First-principles data

1. Ir<sub>3</sub>HfB<sub>4</sub> (P6<sub>3</sub>/m): r2SCAN reflectance (λ = 450 nm) 45 %, reflectance (λ = 550 nm) 46 %, reflectance (λ = 633 nm) 47 %, reflectance (λ = 650 nm) 46 %
2. Cu<sub>2</sub>Ca<sub>2</sub>Si (C2/c): r2SCAN reflectance (λ = 450 nm) 53 %, reflectance (λ = 550 nm) 58 %, reflectance (λ = 633 nm) 60 %, reflectance (λ = 650 nm) 59 %
3. Pd<sub>4</sub>YSi (Cmmm): r2SCAN reflectance (λ = 450 nm) 50 %, reflectance (λ = 550 nm) 58 %, reflectance (λ = 633 nm) 64 %, reflectance (λ = 650 nm) 65 %
4. Al<sub>5</sub>IrCa (P4/mmm): r2SCAN reflectance (λ = 450 nm) 50 %, reflectance (λ = 550 nm) 64 %, reflectance (λ = 633 nm) 60 %, reflectance (λ = 650 nm) 59 %
5. PdLaCa<sub>2</sub>Ba (P4/mmm): r2SCAN reflectance (λ = 450 nm) 48 %, reflectance (λ = 550 nm) 57 %, reflectance (λ = 633 nm) 55 %, reflectance (λ = 650 nm) 54 %
6. MoW (Cm): r2SCAN reflectance (λ = 450 nm) 56 %, reflectance (λ = 550 nm) 57 %, reflectance (λ = 633 nm) 58 %, reflectance (λ = 650 nm) 58 %
7. tetragonal CoSe (P4/nmm): r2SCAN+rVV10 reflectance (λ = 450 nm) 38 %, reflectance (λ = 550 nm) 37 %, reflectance (λ = 633 nm) 40 %, reflectance (λ = 650 nm) 42 %
8. HfTi4Os (C2/m): r2SCAN reflectance (λ = 450 nm) 55 %, reflectance (λ = 550 nm) 53 %, reflectance (λ = 633 nm) 51 %, reflectance (λ = 650 nm) 51 %
9. Sn<sub>2</sub>CaSr (Pmc2<sub>1</sub>): r2SCAN reflectance (λ = 450 nm) 42 %, reflectance (λ = 550 nm) 48 %, reflectance (λ = 633 nm) 48 %, reflectance (λ = 650 nm) 46 %
10. YScAl2 (P4/mmm): r2SCAN reflectance (λ = 450 nm) 57 %, reflectance (λ = 550 nm) 61 %, reflectance (λ = 633 nm) 61 %, reflectance (λ = 650 nm) 62 %
11. AgCuRhMg (F-43m): r2SCAN reflectance (λ = 450 nm) 51 %, reflectance (λ = 550 nm) 53 %, reflectance (λ = 633 nm) 61 %, reflectance (λ = 650 nm) 62 %
12. La<sub>4</sub>P<sub>2</sub>TeS (P2/m): r2SCAN+rVV10 reflectance (λ = 450 nm) 27 %, reflectance (λ = 550 nm) 25 %, reflectance (λ = 633 nm) 16 %, reflectance (λ = 650 nm) 15 %
13. Ca<sub>2</sub>Pt<sub>4</sub>Ge<sub>3</sub>Bi (P-4m2): r2SCAN reflectance (λ = 450 nm) 37 %, reflectance (λ = 550 nm) 53 %, reflectance (λ = 633 nm) 62 %, reflectance (λ = 650 nm) 63 %
14. RuTaSi (Ima2): r2SCAN reflectance (λ = 450 nm) 51 %, reflectance (λ = 550 nm) 55 %, reflectance (λ = 633 nm) 53 %, reflectance (λ = 650 nm) 53 %
15. RhMnZr<sub>2</sub> (P4/mmm): r2SCAN reflectance (λ = 450 nm) 45 %, reflectance (λ = 550 nm) 54 %, reflectance (λ = 633 nm) 60 %, reflectance (λ = 650 nm) 60 %
16. NiMg<sub>2</sub>Si (P6<sub>3</sub>/mmc): r2SCAN reflectance (λ = 450 nm) 48 %, reflectance (λ = 550 nm) 50 %, reflectance (λ = 633 nm) 48 %, reflectance (λ = 650 nm) 48 %